| formula | case | theory | remark | result |
|---|---|---|---|---|
| clean tungsten (110) surface | ordered monolayer of the thiol C6H6S (R-SH → RS* + ½ H2, R = phenyl) | BEEF-vdW on rev-vdW-DF2 geometries | not checked against measurements; a small difference, which magnifies errors; at one density or more, a ring has leant over, and binds through its carbons | grafting energy per additional molecule between grafting densities of 3.54 and 4.04 nm⁻² (negative = favourable) -0.2 eV; grafting energy per additional molecule between grafting densities of 4.04 and 4.72 nm⁻² (negative = favourable) -3.7 eV |
| a single Os adatom on Mo(110) | - | r2SCAN+rVV10 | this method missed its lab check on barriers | hopping diffusion barrier E_hop along the lowest-barrier direction 0.848 eV |